* Y2Ag2Sn intermetallic (P2/m): LDA density of states within about 0.4 eV of the Fermi level 0.677 states/eV per atom
* TiAl5 (R-3c): MS1 density of states within about 0.4 eV of the Fermi level 0.559 states/eV per atom
* YHfIr2 intermetallic (P4/mmm): PBEsol density of states within about 0.4 eV of the Fermi level 0.656 states/eV per atom
* Cu3BiS4 (I-42m): r²SCAN density of states within about 0.4 eV of the Fermi level 0.590 states/eV per atom
* gallium bismuth antimonide (Ga4Bi3Sb) (P-43m): r²SCAN density of states within about 0.4 eV of the Fermi level 0.065 states/eV per atom, shear modulus (Hill average) 26.13 GPa, Young's modulus (Hill average) 65.70 GPa, highest zone-centre vibration of the computed cell 199.1 cm⁻¹, energy of mixing from GaSb and GaBi in the F-43m structure 5.006 meV/atom, Poisson's ratio (Hill average) 0.257
* Y6In2GaP3 (C2/m), -0.5% biaxial strain in the (010) plane: r²SCAN density of states within about 0.4 eV of the Fermi level 0.439 states/eV per atom, energy relative to the unstrained cell 0.507 meV/atom, mean in-plane stress, positive in tension -0.649 GPa
* CoIr2 intermetallic (P-3m1): r²SCAN density of states within about 0.4 eV of the Fermi level 1.033 states/eV per atom, spin polarisation near the Fermi level -16.75 %, highest zone-centre vibration of the computed cell 275.9 cm⁻¹, largest spin moment on one atom 1.902 μB
* ordered Sc3Al0.5Ga0.5Si2 (C2/m): r2SCAN+D3(BJ)-ATM density of states within about 0.4 eV of the Fermi level 0.502 states/eV per atom, energy of mixing from Sc3AlSi2 and Sc3GaSi2 in the Immm structure 0.158 meV/atom
* Zn3Al (Pm-3m): PBEsol density of states within about 0.4 eV of the Fermi level 0.283 states/eV per atom, highest zone-centre vibration of the computed cell 263.0 cm⁻¹
* mercury oxide (HgO2) (Pa-3): r²SCAN density of states within about 0.4 eV of the Fermi level 0.231 states/eV per atom
* HfMo4Se9Te (P3m1): r²SCAN density of states within about 0.4 eV of the Fermi level 0.568 states/eV per atom
* Ti4NbS5Se5 (P3m1): MN15-L density of states within about 0.4 eV of the Fermi level 0.301 states/eV per atom
* Ta5WCN5 (P3m1): HSE06 density of states within about 0.4 eV of the Fermi level 0.178 states/eV per atom
* V6Mo3MnCr2 intermetallic (Cmmm), uniaxial [010] strain of +2.4%, laterally clamped: r²SCAN density of states within about 0.4 eV of the Fermi level 0.794 states/eV per atom, energy relative to the unstrained cell 7.144 meV/atom, uniaxial stress, positive in tension 7.109 GPa
* Re2FeAl intermetallic (Pmmm): AM05 density of states within about 0.4 eV of the Fermi level 0.875 states/eV per atom, spin polarisation near the Fermi level 8.37 %, largest spin moment on one atom 0.941 μB
* copper nickel tin antimonide (Cu4Ni2Sn3Sb3) (R32), +1% biaxial strain parallel to (11-20): optB88-vdW density of states within about 0.4 eV of the Fermi level 0.414 states/eV per atom